Simulation summary

Q: What does DFT-HSE06 give for the (0 1 0) facet of ordered K0.75Li0.25Si in Pnma (outermost layer a half-occupied layer of Li, subsurface K, from the bulk band edges)?
A: The conduction band minimum below the vacuum level is 0.95 eV.

Q: What does DFT-r2SCAN give for the (0 0 1) facet of ordered ZnGe0.5Si0.5N2 in P2_1 (outermost layer N, subsurface ZnGe, from the bulk band edges)?
A: The conduction band minimum below the vacuum level is 3.31 eV.